gamma-CuBr (space group F-43m) by revPBE → ΔE<sub>f</sub> -0.22 eV/atom [measured: formation enthalpy = -25.1 kcal/mol (sphalerite, 298 K)]